First-principles data

formula	space group	method	remark	result
orthorhombic AlHo2Si2	Immm, No. 71	r2SCAN meta-GGA	4f moments left out	magnetic moment 0.00 μB per atom
triclinic PbSr2Na2O5	P-1, No. 2	a learned potential, at 300 K with vibrations, on a structure that the potential relaxed and DFT didn't	-	V(300 K) from an ML potential including phonons 15.17 Å3/atom